DFT results

Task: estimate the r²SCAN+rVV10 result for the reaction [C6H5O]* + MoCl5 → Cl* + [C6H5O]MoCl4 at a full inhibitor layer of phenol (bound by phenol + OH* → C6H5O* + H2O; 4.1 per nm²), less one molecule per cell, on amorphous SiO2 with 4.1 OH per nm² (1.45 nm² cell) (remark: an unconfirmed saddle; one patch of a glass that a learned potential made; the slab has a lower form).
Answer: atoms-in-molecules (AIM) charge of the reacting Si atom at the transition state 3.28 e, atoms-in-molecules (AIM) charge of the reacting O atom at the transition state -1.35 e, atoms-in-molecules (AIM) charge of the reacting Mo atom at the transition state 2.11 e and atoms-in-molecules (AIM) charge of the reacting Cl atom at the transition state -0.60 e